DFT results

When LiGaF4 (Cmmm) is calculated with r2SCAN+U, the computed smallest valence-to-conduction band separation at the same k-point is 6.62 eV.

In experiments on Cu2S (phase not stated), the band gap is 1.16 eV. We ran HSE on Cu₂S (No. 90) and found that its computed energy gap is 0.00 eV.

We ran r²SCAN on KLuMo₂O₈ (No. 164) and found that its magnetization M is 0.00 μB per atom.

When YbGa₃ (No. 139) is calculated with r²SCAN, the ρ is 8.23 g cm⁻³, the cohesion energy is 2.99 eV atom⁻¹ and the total DOS at the Fermi energy is 0.664 per eV per atom.

We ran GGA-PBEsol on NbMoSi₄ (No. 22) and found that its average volume per atom is 13.9 Å³/atom.

We ran GGA-PBEsol on Mg3Pd3SnSb2 (I-4m2) and found that its magnetization M is 0.00 μB per atom.

When Cu₂SbS₄ (No. 164) is calculated with r²SCAN, the ρ is 4.50 g cm⁻³, the cohesion energy is 3.42 eV atom⁻¹ and the total DOS at the Fermi energy is 0.414 per eV per atom.

We ran r2SCAN+rVV10 on LaPS (Pnma) and found that its magnetization M is 0.00 μB per atom.

When BaCa₃TiN₄ (No. 88) is calculated with r²SCAN, the average volume per atom is 17.6 Å³/atom.

When HfZr₂CdB₄ (No. 187) is calculated with phonons alone in r2SCAN, at 300 K, the electron MFP at 300 K from r²SCAN is 7.8 nm.

When CaMgZn (No. 62) is calculated with GGA-PBEsol, the magnetization M is 0.00 μB per atom.

We ran r²SCAN on LaB₂C₂ (No. 127) and found that its ρ is 5.27 g cm⁻³, its decomposition energy ΔEd (compound minus competing phases) is -103 meV atom⁻¹, its cohesion energy is 6.83 eV atom⁻¹ and its total DOS at the Fermi energy is 0.18 per eV per atom.